Computed values

Crystal  Space group  Case  Theory  Remark  Result
tetragonal CuAgAl₂Te₄  I-4  -  GGA-PBEsol  -  bulk elastic modulus 54 GPa
triclinic As₂Te₃ (arsenic telluride)  P-1  substitutional bismuth impurity at the tellurium site (Bi_Te) (6-fold site), 1 in 21  HSE06+D3(BJ)  -  substitution energy 0.86 eV
monoclinic V₅Al₂  C2/m  (100)-oriented surface, 13.7 Å film  DFT-LDA  doubtful: it includes the strain energy of another functional's geometry  E_surf 2.62 J/m2
Hf2ZrNi4Si4  C2/m  neutral Si vacancy (6-fold site), 33-atom cell, from the pure elements  HSE06 hybrid DFT  doubtful: it includes the strain energy of another functional's geometry  E_f 3.67 eV